According to DFT-r2SCAN, rhombohedral Ba2SrH3O3Br3 (space group R3, rhombohedral) (uniaxial strain ∥ [11-20]: -1%) has a lattice constant c of 15.42 Å, a density of 4.267 g/cm³, a mean distance to the nearest neighbour of 1.827 Å, a shortest distance from O to its first shell of neighbours of 0.967 Å, a longest distance from O to its first shell of neighbours of 0.967 Å and a mean transverse strain of 0.411 %.
According to DFT-PBEsol, tetragonal Cs2YbCl4 (space group I4/mmm, tetragonal) ((001) biaxial strain, ε = -0.75%) has a lattice constant c of 17.06 Å, a density of 4.136 g/cm³, a mean distance to the nearest neighbour of 2.857 Å and a strain normal to the (001) plane of 0.347 %.
When unstrained AgInTe2 (chalcopyrite, I-42d) is measured, a = 6.43, c = 12.59 Å and the density is 6.12 g/cm³ (X-ray). At the DFT-HSE06 level, chalcopyrite AgInTe2 ((100) biaxial strain, ε = -2.4%) shows a lattice constant c of 12.52 Å, a density of 5.905 g/cm³, a mean distance to the nearest neighbour of 2.796 Å, a shortest distance from In to its first shell of neighbours of 2.797 Å, a longest distance from In to its first shell of neighbours of 2.800 Å and a strain normal to the (100) plane of 3.088 %.
Experimentally, unstrained BeSiN2 (wurtzite, P63mc) has a density of 3.24 g/cm³ (X-ray density). According to DFT-r2SCAN, chalcopyrite BeSiN2 ((100) biaxial strain, ε = -0.75%) has a lattice constant c of 8.059 Å, a density of 3.272 g/cm³, a mean distance to the nearest neighbour of 1.744 Å, a shortest distance from Si to its first shell of neighbours of 1.737 Å, a longest distance from Si to its first shell of neighbours of 1.738 Å and a strain normal to the (100) plane of 0.589 %.
Measurements on unstrained HfB2 (AlB2 type, P6/mmm) find a = 3.139, c = 3.473 Å. Measurements on unstrained HfB2 (P6/mmm) find a density of 11.21 g/cm³. According to DFT-r2SCAN, AlB2-type HfB2 (space group P6/mmm) (+1.5% biaxial strain in the (10-10) plane) has a lattice constant c of 3.533 Å, a density of 10.93 g/cm³, a mean distance to the nearest neighbour of 2.042 Å, a shortest distance from Hf to its first shell of neighbours of 2.525 Å, a longest distance from Hf to its first shell of neighbours of 2.542 Å and a strain normal to the (10-10) plane of -0.424 %.
According to DFT-r2SCAN, rhombohedral SrZnC2O6 (space group R-3, rhombohedral) ((10-10) biaxial strain, ε = -0.75%) has a lattice constant c of 16.51 Å, a density of 3.953 g/cm³, a mean distance to the nearest neighbour of 1.489 Å, a shortest distance from Sr to its first shell of neighbours of 2.523 Å, a longest distance from Sr to its first shell of neighbours of 2.533 Å and a strain normal to the (10-10) plane of 0.723 %.
According to DFT-HSE06, tetragonal Al2B3N5 (space group I-4m2, tetragonal) ((100) biaxial strain, ε = +2%) has a lattice constant c of 20.45 Å, a density of 3.354 g/cm³, a mean distance to the nearest neighbour of 1.688 Å, a shortest distance from Al to its first shell of neighbours of 1.830 Å, a longest distance from Al to its first shell of neighbours of 1.855 Å and a strain normal to the (100) plane of -0.576 %.
Experiment gives unstrained Se (P3121) a density of 4.82 g/cm³ (298 K). Experiment gives unstrained Se (metallic, hexagonal A8, P3121) a = 4.364, c = 4.959 Å (298 K). According to r²SCAN+D3(BJ), trigonal Se (space group P3121) (+0.8% biaxial strain in the (11-20) plane) has a lattice constant c of 5.062 Å, a density of 4.830 g/cm³, a mean distance to the nearest neighbour of 2.386 Å, a shortest distance from Se to its first shell of neighbours of 2.385 Å, a longest distance from Se to its first shell of neighbours of 2.387 Å and a strain normal to the (11-20) plane of -1.045 %.
According to DFT-r2SCAN, LaNiCuGa (space group R3m) (+1.5% uniaxial strain along [1-100]) has a lattice constant c of 14.65 Å, a density of 7.229 g/cm³, a mean distance to the nearest neighbour of 2.547 Å, a shortest distance from Ga to its first shell of neighbours of 2.444 Å, a longest distance from Ga to its first shell of neighbours of 2.553 Å and a mean transverse strain of -0.496 %.
At the DFT-PBEsol level, triclinic RbAsCl3F (space group P1, triclinic) (remark: doubtful) shows a lattice constant c of 7.886 Å.
In experiments on unstrained MgSe (hexagonal, P63mc), a = 4.145, c = 6.723 Å. In experiments on unstrained MgSe (rock salt, Fm-3m), the density is 4.21 g/cm³. According to DFT-r2SCAN, wurtzite MgSe (space group P63mc, hexagonal) ((10-10) biaxial strain, ε = +1.2%) has a lattice constant c of 6.887 Å, a density of 3.236 g/cm³, a mean distance to the nearest neighbour of 2.574 Å, a shortest distance from Se to its first shell of neighbours of 2.574 Å, a longest distance from Se to its first shell of neighbours of 2.591 Å and a strain normal to the (10-10) plane of -1.201 %.
According to DFT-HSE06, tetragonal SrCu2Te2 (space group I4/mmm, tetragonal) (uniaxial strain ∥ [100]: -1.2%) has a lattice constant c of 14.23 Å, a density of 6.357 g/cm³, a mean distance to the nearest neighbour of 2.835 Å, a shortest distance from Cu to its first shell of neighbours of 2.674 Å, a longest distance from Cu to its first shell of neighbours of 2.937 Å and a mean transverse strain of 0.208 %.